Simulation summary

compound & system & theory & remark & S absorption energy relative to H$_{2}$S(g) − H$_{2}$(g) (negative if exothermic) [eV] \\
\hline
subsurface interstitial S under the Ni-terminated δ-Ni2Si(100) surface & axes b < a < c, 1.9 S atoms/nm², most stable site 2.15 to 4.3 Å deep & rev-vdW-DF2 & this method missed its lab check on pure metals; the clean slab may be magnetic; a host atom moved far off its site; metastable, as a structure with a displaced host atom lies over 1 eV lower & 3.73 \\